At the GGA-PBE level, Ag3 Cu2 Ni1 Sn2 [Pm, monoclinic] (-2.25% biaxial strain in the (001) plane) shows an a of 4.924 angstrom, a unit cell dimension b of 4.463 angstrom, a lattice parameter c of 6.030 angstrom, a density of 9.361 g cm⁻³, a mean nearest-neighbour (NN) spacing of 2.743 angstrom and a smallest first-neighbour distance of copper of 2.689 angstrom.